LiCaGaN2 in P21/c, (010) surface, ending in LiN over CaGaN | r2SCAN meta-GGA | outward relaxation of surface N atoms relative to the slab center -0.13 Å | outward relaxation of surface Li atoms relative to the slab center 0.62 Å
ordered Hf<sub>0.5</sub>Zr<sub>0.5</sub>O<sub>2</sub> in Pc, W–Y complex (W<sub>Hf</sub>–Y<sub>Zr</sub>), an ordered alloy | HSE06 hybrid DFT (remark: some electrons of W_Hf–Y_Zr(-7) may be the host's own; W_Hf–Y_Zr(-7) may not be converged; some electrons of W_Hf(-6) may be the host's own; W_Hf(-6) may not be converged; the host may rearrange around W_Hf(-6)) | association energy ((W<sub>Hf</sub>–Y<sub>Zr</sub>)′′′′′′′ formed from W<sub>Hf</sub>′′′′′′ + Y<sub>Zr</sub>′, energy cost of separating the pair) -0.37 eV
LiMg<sub>2</sub>RuH<sub>7</sub> in P6<sub>3</sub>/mmc, Ru-on-Mg antisite, in equilibrium with the phases into which the crystal would decompose | r2SCAN with HSE06 band edges (remark: further charges may be stable) | formation energy in the +4 charge state with the Fermi level at the valence band maximum -1.46 eV | formation energy in the +3 charge state with the Fermi level at the valence band maximum -0.78 eV | formation energy in the +2 charge state with the Fermi level at the valence band maximum 0.53 eV | formation energy in the +1 charge state with the Fermi level at the valence band maximum 2.35 eV | formation energy in the 0 charge state with the Fermi level at the valence band maximum 4.32 eV | formation energy in the -1 charge state with the Fermi level at the valence band maximum 7.54 eV
m-HfO<sub>2</sub>, Si–N complex (Si<sub>Hf</sub>–N<sub>i</sub>) | HSE06 hybrid DFT (remark: the host may rearrange around Si_Hf–N_i(-3); N_i(-3) can rearrange into a lower defect; the host may rearrange around N_i(-3); N_i can rearrange into a lower defect) | association energy ((Si<sub>Hf</sub>–N<sub>i</sub>)′′′ formed from Si<sub>Hf</sub><sup>×</sup> + N<sub>i</sub>′′′, energy cost of separating the pair) 1.67 eV
zincblende ZnSe, La at the Zn position | DD-RSH-CAM | trap level E<sub>t</sub> − E<sub>v</sub> (+/0) 3.04 eV | donor ionization energy (+/0) 0.02 eV
Ba<sub>5</sub>Bi<sub>3</sub>O (101) surface in I4/mcm, terminated by half a layer of Ba over Bi, pattern: 1 of 2 that end so, from the bulk band edges | HSE06 hybrid DFT | ionisation energy 2.39 eV
ThFe<sub>2</sub>Al<sub>10</sub> (001) surface in Cmcm, terminated by ThAl<sub>4</sub> over Al and, on the other side, terminated by Al over Al and Fe<sub>2</sub>Al<sub>2</sub> | r2SCAN meta-GGA | γ<sub>avg</sub> 1.33 J/m² | mean surface stress (f<sub>xx</sub> + f<sub>yy</sub>)/2 (tension positive) 1.5 N/m
Sn(IO<sub>3</sub>)<sub>4</sub> in P-1, N at the O position, site 2i at 0.21 0.06 0.2 | r2SCAN+rVV10 with HSE06 band edges | trap level E<sub>t</sub> − E<sub>v</sub> (3+/2+) 1.40 eV | trap depth E<sub>c</sub> − E<sub>t</sub> (3+/2+) 2.81 eV | acceptor ionization energy (0/-) 1.70 eV | trap depth E<sub>c</sub> − E<sub>t</sub> (0/-) 2.51 eV
BaSrNb<sub>4</sub>O<sub>12</sub> (001) surface in P4/mmm, terminated by half a layer of SrO<sub>2</sub> over Nb<sub>2</sub>O<sub>4</sub>, from the bulk band edges | HSE06 hybrid DFT | electron affinity 3.92 eV
NaBS<sub>2</sub> in R-3c, Be at the B position | r2SCAN with HSE06 band edges | emission FWHM at room temperature for electron capture in charge state 0 0.48 eV
alpha-quartz GeO<sub>2</sub> in P3<sub>1</sub>21, Al–F complex (Al<sub>Ge</sub>–F<sub>O</sub>) | PBE0 | association energy ((Al<sub>Ge</sub>–F<sub>O</sub>)<sup>•</sup> formed from Al<sub>Ge</sub><sup>×</sup> + F<sub>O</sub><sup>•</sup>, energy cost of separating the pair) 0.64 eV | association energy ((Al<sub>Ge</sub>–F<sub>O</sub>)<sup>×</sup> formed from Al<sub>Ge</sub>′ + F<sub>O</sub><sup>•</sup>, energy cost of separating the pair) 1.53 eV
ZnGa<sub>2</sub>S<sub>4</sub> in P-42m, vacant Ga site | r2SCAN with HSE06 band edges (remark: further charges may be stable) | trap level E<sub>t</sub> − E<sub>v</sub> (+/-) 1.43 eV | trap depth E<sub>c</sub> − E<sub>t</sub> (+/-) 1.75 eV | trap level E<sub>t</sub> − E<sub>v</sub> (-/2-) 2.15 eV | trap depth E<sub>c</sub> − E<sub>t</sub> (-/2-) 1.02 eV | trap level E<sub>t</sub> − E<sub>v</sub> (2-/3-) 2.20 eV | trap depth E<sub>c</sub> − E<sub>t</sub> (2-/3-) 0.98 eV
NaRhZrO<sub>4</sub> in Imma, Na-on-Rh antisite | r2SCAN with HSE06 band edges (remark: further charges may be stable) | ZPL energy for electron capture by the -1 charge state 2.20 eV | structural relaxation energy after a defect of charge -1 captures an electron 0.83 eV | ⟨ħω⟩ (e⁻ capture, initial q = -1) 64 meV | lower bound on the HR factor for electron capture at charge -1 13.0 | configuration-coordinate crossing-point barrier for electron capture by the -1 charge state 0.57 eV | PL peak position for radiative electron capture by the -1 charge state 1.37 eV
MgHgO2 in R-3m, interstitial Hg | DD-RSH-CAM | trap level E<sub>t</sub> − E<sub>v</sub> (2+/+) 2.85 eV | trap depth E<sub>c</sub> − E<sub>t</sub> (2+/+) 1.45 eV | trap level E<sub>t</sub> − E<sub>v</sub> (+/0) 3.43 eV | donor ionization energy (+/0) 0.87 eV | acceptor ionization energy (0/-) 3.49 eV | trap depth E<sub>c</sub> − E<sub>t</sub> (0/-) 0.81 eV
BaGaSnH in P3m1, Sn-on-Ga antisite, in equilibrium with the phases into which the crystal would decompose | r2SCAN with HSE06 band edges (remark: further charges may be stable) | formation energy ΔE<sub>f</sub> with the Fermi level at the center of the bandgap 0.87 eV
Sc<sub>5</sub>Ge<sub>3</sub> (0001) surface in P6<sub>3</sub>/mcm, terminated by half a layer of Sc over Sc<sub>3</sub>Ge<sub>3</sub> | r2SCAN meta-GGA | surface energy 1.36 J/m²
hexagonal K2SiF6 in P63mc, (10-10) surface, ending in half a plane of K over F | r2SCAN meta-GGA | surface energy 0.31 J/m²
YCoC2 in Amm2, neutral C vacancy, C-rich | r2SCAN meta-GGA | formation energy without structural relaxation 2.13 eV | change in total magnetization 0.0 μ_B
ordered Ga<sub>0.5</sub>Al<sub>0.5</sub>F<sub>3</sub> (11-20) surface in R-3, terminated by half a layer of F over half a layer of F and F | r2SCAN meta-GGA | computed band gap energy at the crystal face 5.36 eV
LaAgTiO4 in P4/nmm, (101) surface, ending in O over La, from the bulk band edges | r2SCAN meta-GGA | ionisation energy 5.52 eV
tetragonal zircon BiVO4 in I41/amd, (100) surface, ending in O over BiVO2, from the bulk band edges | HSE06 hybrid DFT | ionisation energy 8.14 eV
TiSn7O16 in Immm, (100) surface, ending in 4 O over TiSn7O8 | r2SCAN meta-GGA | surface energy 1.31 J/m²
ordered Mg<sub>0.75</sub>Zn<sub>0.25</sub>O in Cmmm, Al at the Mg position, site 2a at 0 0 0 | DD-RSH-CAM | trap level E<sub>t</sub> − E<sub>v</sub> (+/0) 7.12 eV | donor ionization energy (+/0) 0.03 eV
CoSbS<sub>3</sub> in Pnma, Sb-on-Co antisite, in the growth that favours it most | r2SCAN with HSE06 band edges (remark: further charges may be stable) | formation energy in the +2 charge state with the Fermi level at the valence band maximum -0.40 eV | formation energy in the +1 charge state with the Fermi level at the valence band maximum 0.20 eV
TcSbO<sub>2</sub>F<sub>8</sub> (010) surface in P2<sub>1</sub>/c, terminated by O (out of SbOF<sub>2</sub>) over F, Tc, half a layer of O<sub>2</sub>F<sub>2</sub>, 2 F, 2 F, SbF<sub>2</sub> (out of SbOF<sub>2</sub>) and SbOF<sub>2</sub>, from the bulk band edges | HSE06 hybrid DFT | ionisation energy 10.08 eV
huntite-type NdGa<sub>3</sub>(BO<sub>3</sub>)<sub>4</sub>, vacant B site, site 9e at 0.44 0 0.5, in the growth that favours it most | r2SCAN with HSE06 band edges | formation energy in the +3 charge state with the Fermi level at the valence band maximum 1.22 eV | formation energy in the +2 charge state with the Fermi level at the valence band maximum 1.44 eV | formation energy in the +1 charge state with the Fermi level at the valence band maximum 2.62 eV | formation energy in the 0 charge state with the Fermi level at the valence band maximum 4.58 eV | formation energy in the -1 charge state with the Fermi level at the valence band maximum 6.56 eV | formation energy in the -2 charge state with the Fermi level at the valence band maximum 9.85 eV
Ge3AsP2 in C2/m | r2SCAN+rVV10 | vertical distance between the top and bottom atoms of a layer 4.88 Å | centre-to-centre layer separation in the crystal 6.72 Å | closest atomic contact between neighboring layers 3.47 Å
Ta<sub>2</sub>CoAl<sub>3</sub> (01-12) surface in R-3m, terminated by half a layer of Al over Ta | r2SCAN meta-GGA | surface energy 2.65 J/m²
Ba<sub>2</sub>AgSi<sub>3</sub> in Fddd, B at the Si position, site 16f at 0.12 0.47 0.12, in the growth that favours it most | r2SCAN with HSE06 band edges (remark: further charges may be stable) | formation energy in the +1 charge state with the Fermi level at the valence band maximum 1.75 eV | formation energy in the 0 charge state with the Fermi level at the valence band maximum 1.55 eV | formation energy in the -1 charge state with the Fermi level at the valence band maximum 1.78 eV
3R-CaSi2 in R-3m, (10-14) surface, ending in Si over Ca | r2SCAN meta-GGA | surface energy 0.93 J/m²
YSc<sub>2</sub>In<sub>3</sub>Se<sub>6</sub> in C2/m, H in an interstitial position | HSE06 hybrid DFT | acceptor ionization energy (0/-) 0.00 eV | trap depth E<sub>c</sub> − E<sub>t</sub> (0/-) 0.73 eV
LiPd<sub>2</sub>Tl (101) surface in I4/mmm, terminated by Pd over Tl | r2SCAN meta-GGA | electron work function 4.43 eV